DFT results

crystal, space group, method, remark, magnetic moment [μB/atom]
rhombohedral perovskite lanthanum aluminate, -, r²SCAN, -, 0.0
Ta3MoNi2, Fmm2, r²SCAN, -, 0.0
NiPtO3, Cmmm, r2SCAN+U, -, 0.0
hexagonal TaPa3Sb5, #193, r2SCAN+rVV10, -, 0.4
Fe3RuV2O12, Cc, r2SCAN+U, -, 0.1
cubic Co2FeMg, #225, r²SCAN, -, 1.3
hexagonal CuLiO2, #186, r²SCAN, -, 0.0
tetragonal Bi2NiLa, #129, r²SCAN, -, 0.0
monoclinic lithium nickel oxide, #15, r²SCAN, -, 0.0
BeGa2S4, Pnma, r2SCANh, -, 0.0
monoclinic SnPbF8, #12, r²SCAN, -, 0.0
trigonal IrSn2CsS6, #162, PBE, -, 0.0
TiFe2Co, F-43m, r²SCAN, -, 1.3
orthorhombic SnRa2Br3Cl3, #19, HSEsol, -, 0.0
Pd2VGa, I4/mmm, r²SCAN, -, 0.0
PdCrCl6, C2, r2SCAN+U+rVV10, the magnetic order is undecided, 0.2
orthorhombic Cr2ScSi6, #21, r²SCAN, -, 0.0
BaBiO2Br, Cmmm, r2SCAN+rVV10, -, 0.0
orthorhombic FeYC2, #38, r²SCAN, -, 0.0
tetragonal BiMgLa, #139, r²SCAN, -, 0.0
tetragonal CaSrAs, #139, r2SCANh, -, 0.0
CuF3, P6322, r²SCAN, -, 0.0
cubic MoCuSrKO6, #216, r²SCAN, -, 0.0
orthorhombic Cd3Ni4Mg13Sm4, #38, r²SCAN, 4f moments left out, 0.0